- rhombohedral WAsSe (R-3m, #166): DFT-r2SCAN (remark: without LO-TO splitting) highest phonon wavenumber at q = 0 (without LO–TO splitting) 351 cm⁻¹